Simulation summary

Cs2 F4 Hg1 (I4/mmm), biaxial ε∥ = -1.5%, (001) plane by DFT-LDA → static relative permittivity 11
As1 Ga1 P2 S6 (R3), at the lattice parameters of GaAsP2Se6 by PBE0@PBE → computed band-gap energy 2.3 eV
Pd1 Pt1 Ru2 Si4 (Pm) by MACE-MPA-0 (machine-learned potential) → formation energy per atom -0.7 eV atom⁻¹
In3 Ru1 (P42/mnm), (001) plane strained biaxially by +3.6%, remaining dimensions unchanged by DFT (PBEsol) → strain energy 34.44 meV per atom, mean in-plane stress (negative in compression) 6.982 GPa
Ga2 In1 P3 (I-4m2) by GFN1-xTB (tight binding) → C44 45.12 GPa, VRH Poisson's ratio 0.292, empirical Vickers hardness estimate 5.273 GPa, polycrystalline longitudinal sound velocity 5.380 km s⁻¹, S-wave velocity of the polycrystalline material 2.918 km s⁻¹, elastic Debye temperature θD 338.8 K
Ga2 Ge1 Te4, freestanding sheet by HSEsol (remark: doubtful: this k-mesh is coarse for a metal) → work function Φ 5.0 eV
LiFeHfO4 (I-4m2) by PBE+U → maximum atom-resolved spin moment 4.096 μB
Ca1 Cu3 Zn2 (Cmmm) by PET-MAD-S 1.6 (machine-learned potential) → formation energy per atom -0.2 eV atom⁻¹